Calculated properties

KNi$_{2}$In$_{9}$ (P6/mmm), +1% (11$\bar{2}$0) biaxial strain
functional: PBE
density of states within about 0.4 eV of the Fermi level: 0.341 states/eV per atom

HfWTi$_{2}$O$_{8}$ (Cm), ε_[010] = +4.5%, uniaxial
functional: PBE
density of states within about 0.4 eV of the Fermi level: 0.320 states/eV per atom

TaS2 (Pa-3)
functional: r2SCAN
density of states within about 0.4 eV of the Fermi level: 0.811 states/eV per atom

Ga3Al3N4P2 (Cm), -1.2% biaxial strain in the (001) plane
functional: PBEsol
density of states within about 0.4 eV of the Fermi level: 0.039 states/eV per atom
energy relative to the unstrained cell: 2.972 meV/atom
mean in-plane stress, positive in tension: -2.888 GPa

LiFeNbO$_{4}$ (Imma), ε_[100] = -1.2%, uniaxial
functional: LDA
remark: doubtful
density of states within about 0.4 eV of the Fermi level: 0.378 states/eV per atom
spin polarisation near the Fermi level: -73.15 %

Fe$_{5}$Co$_{6}$Pt$_{2}$Ni (P4mm)
functional: r2SCAN
density of states within about 0.4 eV of the Fermi level: 0.506 states/eV per atom
spin polarisation near the Fermi level: -48.74 %
largest spin moment on one atom: 3.003 μB

La$_{4}$B$_{2}$N$_{5}$ (C2/m), +1.6% strain along the [100] axis, no transverse cell relaxation
functional: PBEsol
density of states within about 0.4 eV of the Fermi level: 0.144 states/eV per atom
energy relative to the unstrained cell: 3.029 meV/atom
uniaxial stress, positive in tension: 4.168 GPa

ZrTiSn2Te8 (P2/m), +0.8% biaxial strain in the (100) plane
functional: LDA
density of states within about 0.4 eV of the Fermi level: 0.582 states/eV per atom
energy relative to the unstrained cell: 0.730 meV/atom
mean in-plane stress, positive in tension: 0.459 GPa

AgCu$_{11}$Al$_{4}$ (P$\bar{4}$m2)
functional: AM05
density of states within about 0.4 eV of the Fermi level: 0.300 states/eV per atom

HgAgBrI (P3m1), pressurized to 6 GPa
functional: revTPSS
remark: doubtful
density of states within about 0.4 eV of the Fermi level: 0.522 states/eV per atom

TaTi$_{3}$Si$_{8}$ (Pmm2)
functional: PBE
density of states within about 0.4 eV of the Fermi level: 0.335 states/eV per atom

TaCoAl$_{10}$ (R$\bar{3}$), (0001)-plane biaxial strain: -2.4%, cell clamped out of plane
functional: WC
density of states within about 0.4 eV of the Fermi level: 0.342 states/eV per atom

CaMn$_{4}$O$_{8}$ (R$\bar{3}$m), +0.5% (0001) biaxial strain
functional: PBEsol
density of states within about 0.4 eV of the Fermi level: 0.401 states/eV per atom
spin polarisation near the Fermi level: -97.99 %
largest spin moment on one atom: 2.126 μB
energy relative to the unstrained cell: 0.547 meV/atom
mean in-plane stress, positive in tension: 1.581 GPa

NbMoSi$_{4}$ (Cmme)
functional: PBE
density of states within about 0.4 eV of the Fermi level: 0.278 states/eV per atom

Ta$_{4}$W$_{4}$SiCN$_{4}$ (C222)
functional: PBEsol
density of states within about 0.4 eV of the Fermi level: 0.450 states/eV per atom

PtSiCSn (P3m1)
functional: rev-vdW-DF2
density of states within about 0.4 eV of the Fermi level: 0.348 states/eV per atom

TaNbN$_{2}$ (P3m1), pressurized to 10 GPa
functional: PBEsol
density of states within about 0.4 eV of the Fermi level: 0.296 states/eV per atom

W$_{2}$GeSi$_{3}$ (P2/m), +1.12% shear deformation between [001] and [010]
functional: PBEsol
density of states within about 0.4 eV of the Fermi level: 0.163 states/eV per atom
energy relative to the unstrained cell: 0.860 meV/atom
shear stress: 1.794 GPa

Sc$_{4}$Co$_{7}$Ge$_{6}$ (Im$\bar{3}$m), ε_[111] = -0.8%, uniaxial
functional: LDA
density of states within about 0.4 eV of the Fermi level: 0.586 states/eV per atom
energy relative to the unstrained cell: 0.752 meV/atom
uniaxial stress, positive in tension: -2.287 GPa

MnWO4 (Cmmm), no spin
functional: r2SCAN
density of states within about 0.4 eV of the Fermi level: 0.758 states/eV per atom

Ca$_{2}$RhO$_{4}$ (Cmce)
functional: LDA
density of states within about 0.4 eV of the Fermi level: 0.549 states/eV per atom
largest spin moment on one atom: 0.000 μB

Ta$_{5}$MoC$_{3}$N$_{3}$ (P3m1)
functional: revPBE
density of states within about 0.4 eV of the Fermi level: 0.348 states/eV per atom

Cu$_{2}$NiSnS$_{4}$ (Fmm2)
functional: PBEsol
density of states within about 0.4 eV of the Fermi level: 0.595 states/eV per atom

spinel CuRh$_{4}$FeS$_{8}$ (F$\bar{4}$3m)
functional: PBEsol
density of states within about 0.4 eV of the Fermi level: 0.474 states/eV per atom
spin polarisation near the Fermi level: -6.64 %
largest spin moment on one atom: 2.664 μB